- amorphous HfO2 with 6.7 OH/nm², reaction O-H* + HfCl4 → O-HfCl3* + HCl at a full inhibitor layer of butylphosphonic acid (bound by BuPO3H2 + OH* → PC4H10O3* + H2O; 3.3 per nm²), 1.19 nm² cell: HSE06-D3(BJ)//r2SCAN+rVV10 (remark: not checked against measurements; one patch of a glass that a learned potential made; the top may be a constrained point on the way into the layer) E_TS relative to the separated reactants -0.44 eV, energy barrier with respect to the adsorbed state 0.92 eV, ΔE_TS = E_TS(with inhibitor) − E_TS(without inhibitor), best site on each surface 1.32 eV